Computed values

[r2SCAN] structural model 2 of the Si(110)/SiO2 interface, Si dangling bond (backed by three Si, a centre of the Pb family) near the interface, at a depth of 2.2 Å in the Si from interface 2 (remark: one site in one model; the same calculation in HSE06 failed its lab check): transition level above valence band of Si (0/-1) = 0.58 eV